With WC, we obtain for a neutral In vacancy in Y2InN3 (space group Immm) (30-atom cell) (remark: doubtful: the moment doesn't fit the electron count, so bands are partly filled on this k-mesh) a M_tot per cell of 2.809 μ_B and a maximum spin magnetic moment on a single atom of 0.285 μ_B.
Calculations on N substituting for O (site 4 of 4) in MgTa2O6 (space group Pmn21) (1 in 24) with WC yield a M_tot per cell of 1 μ_B and a maximum spin magnetic moment on a single atom of 0.723 μ_B.
With PBE, we obtain for a lead dopant on an indium site (Pb(In)) in a sheet of InSe (1 in every 18 substituted) (remark: doubtful: the moment doesn't fit the electron count, so bands are partly filled on this k-mesh) a M_tot per cell of 0.500 μ_B and a maximum spin magnetic moment on a single atom of 0.052 μ_B.
With r2SCAN+D3(BJ), we obtain for a neutral beryllium vacancy (V(Be)) in RbBe₂BO₃F₂ (space group #155) (36-atom supercell) a M_tot per cell of 2 μ_B and a maximum spin magnetic moment on a single atom of 0.403 μ_B.
Calculations on a germanium dopant on an indium site (Ge(In)) (site 2 of 3) in a sheet of In₅GaS₆ (1 in every 15 substituted) with PBE+D3 (remark: doubtful: the moment doesn't fit the electron count, so bands are partly filled on this k-mesh) yield a M_tot per cell of 0.500 μ_B and a maximum spin magnetic moment on a single atom of 0.168 μ_B.
With LDA, we obtain for an arsenic dopant on a selenium site (As(Se)) (site 2 of 3) in Ga₄TeSe₃ (space group #156) (dopant: As, 8.33%) (remark: doubtful) a M_tot per cell of 0.000 μ_B and a maximum spin magnetic moment on a single atom of 0.000 μ_B.
With PBEsol+D3, we obtain for a neutral Cu-on-Ga antisite in Cu2GaAlS4 (space group I-4) (32-atom cell) (remark: doubtful) a M_tot per cell of 0.152 μ_B and a maximum spin magnetic moment on a single atom of 0.015 μ_B.
With PBEsol, we obtain for neutral aluminum on the arsenic site (Al(As)) in cubic AlAs (54-atom supercell) (remark: doubtful) a M_tot per cell of 2 μ_B.